DFT results

Ti$_{2}$MoZr$_{6}$N$_{3}$ in C2/m, -2% uniaxial strain along [010] by PET-MAD-S 1.6 (machine-learned potential) (remark: without LO-TO splitting) -> highest Γ-point phonon frequency 680 cm⁻¹
vanadium monoselenide in P6$_{3}$/mmc, -2.4% biaxial strain in the (0001) plane, other dimensions held by DFT-PBEsol (remark: not the ground state; without LO-TO splitting) -> highest Γ-point phonon frequency 271 cm⁻¹
La$_{3}$As$_{2}$Bi in P-3m1, on the lattice of Y3As2Bi by hybrid DFT (HSE06) (remark: without LO-TO splitting) -> highest Γ-point phonon frequency 216 cm⁻¹
ordered In$_{0.6}$Al$_{0.4}$P$_{0.4}$As$_{0.6}$ in R3m by DFT-PBEsol (remark: without LO-TO splitting) -> highest Γ-point phonon frequency 427 cm⁻¹